LiCu2As2 in C2/m; r²SCAN; calculated VBM–CBM gap: 0.00 eV
RbReN3Cl5 in Immm; r2SCAN+rVV10; calculated VBM–CBM gap: 0.99 eV
TlAgB2Se4 in P2/m; r2SCAN+rVV10; calculated VBM–CBM gap: 0.54 eV
MoRhGeAs in Pmn21; r²SCAN; calculated VBM–CBM gap: 0.00 eV
La2CCl2 in P-3m1, no spin; PBE; calculated VBM–CBM gap: 0.52 eV
MgHfTe3 in Fddd; HSE06; calculated VBM–CBM gap: 0.38 eV
IrTe2Cl in Pca21; HSE06; calculated VBM–CBM gap: 1.92 eV
LiBaBr3 in R-3c; HSE06; calculated VBM–CBM gap: 5.27 eV
KFe(CO3)2 in Pa-3; r²SCAN; calculated VBM–CBM gap: 1.53 eV
GaAlTe3 in Cc; r2SCAN+rVV10; calculated VBM–CBM gap: 1.09 eV
La2VTe4 in Pbam; PBE; calculated VBM–CBM gap: 0.00 eV
Li2MnSnSe4 in I-4; HSE06; calculated VBM–CBM gap: 2.55 eV; vs experimental value: Li2MnSnSe4 (orthorhombic): band gap 2.03 eV
Ca2ThBr6 in P21/m; HSE06; calculated VBM–CBM gap: 0.83 eV
Cs4Au2O in I-42m; HSE06; calculated VBM–CBM gap: 1.55 eV
SrCu2SiS4 in I-42m; HSE06; calculated VBM–CBM gap: 2.54 eV; vs experimental value: SrCu2SiS4 (trigonal): band gap 3.4 eV
GeTe in P63mc; r2SCAN+D4; calculated VBM–CBM gap: 0.00 eV; vs experimental value: GeTe (R3m): optical gap 0.8 eV (crystalline, approximate absorption edge, probably Burstein-shifted above the true gap)
LiAg2F4 in I-4; HSE06; calculated VBM–CBM gap: 1.97 eV
HgNpO4 in Cmmm; r²SCAN; calculated VBM–CBM gap: 1.14 eV
Ni4GaAs in Pmn21; r²SCAN; calculated VBM–CBM gap: 0.00 eV
Hf(OH)N in Pnma; r2SCAN+D4; calculated VBM–CBM gap: 3.62 eV
BaCuSb in P63/mmc; HSEsol; calculated VBM–CBM gap: 0.21 eV
Ta2NbPN in Cmcm; r²SCAN; calculated VBM–CBM gap: 0.00 eV
Na2(ClO4)2·H2O in C2/c; an optimally tuned hybrid; calculated VBM–CBM gap: 10.88 eV
TlIn2GaTe4 in I222; HSE06; calculated VBM–CBM gap: 0.71 eV